First-principles data

crystal & space group & functional & remark & net magnetization [Bohr magnetons per atom] \\
\hline
TiSi(P₂O₇)₂ & P3̄ & r²SCAN+rVV10 & - & 0.00 \\
Ta₂FeCo₅Be₂ & P4/mbm & r²SCAN & - & 0.63 \\
Sc₃Se₄ & Cmmm & r²SCAN & - & 0.00 \\
LiBa₄SbTe₃ & P3m1 & optB86b-vdW & - & 0.00 \\
HfNbO₄ & P2₁2₁2 & r²SCAN & the magnetic order is undecided & 0.17 \\
Ni2Ir3Zn3 & P4/mmm & GGA-PBEsol & - & 0.00 \\
NiV₂O₆ & Pmma & HSE06 & the magnetic order is undecided & 0.22 \\
TaSi2N4 & P-6m2 & r²SCAN+rVV10 & the magnetic order is undecided & 0.12 \\
Sr₅O₂(AsO₃)(AsO₄) & P2₁ & HSEsol & - & 0.00 \\
Y₄Zr₃N₈ & P4₁32 & HSE06 & - & 0.00 \\
ScHf₂In₂N₂ & R3̄m & r²SCAN & - & 0.00 \\
anatase TiO₂ & I4₁/amd & r²SCAN & - & 0.00 \\
Li₂Ga₂TiGeO₈ & P222₁ & r²SCAN & - & 0.00 \\
B₃As₂P & Cmc2₁ & r²SCAN & - & 0.00 \\
Ti₃WC₄ & P6₃/mmc & r²SCAN & - & 0.00 \\
Mg11Ni24VO36 & Cmmm & r²SCANh & the magnetic order is undecided & 0.04 \\
Ir₂SnSb₂ & P6₃/mmc & r²SCAN & - & 0.00 \\
BaSrCaH₂S₂ & I4mm & r²SCAN & - & 0.00 \\
LaCrN₃ & C2/c & MS2 & - & 0.00 \\
ScNi3 & Cmcm & r²SCAN & - & 0.17 \\
Sr2GaS3 & C2/m & r²SCAN+rVV10 & - & 0.00 \\
TcCu49Ge6 & Pm & r²SCAN & - & 0.00 \\
CdIn₂GeN₄ & I4̄2m & HSE06+D3 & - & 0.00 \\
YAl2 & Cmmm & r²SCAN & - & 0.00 \\
Y2Hf2NbN6 & C2/m & r²SCAN & - & 0.00 \\
ZnHf₄N₃ & P6₃/mmc & r²SCAN & - & 0.00 \\
Zr20SnSb12N3 & P-31m & r²SCAN & - & 0.00 \\
CdIn2SnP4 & I-4 & r²SCAN+rVV10 & - & 0.00 \\
LiIrAl2 & Fm-3m & r²SCAN+rVV10 & - & 0.00 \\
SrNb₃O₆ & P6̄ & r²SCAN & the magnetic order is undecided & 0.02 \\
rock salt SnS & Fm3̄m & r²SCAN+rVV10 & - & 0.00 \\
SrLaInSeS₃ & Pnma & r²SCAN+rVV10 & - & 0.00 \\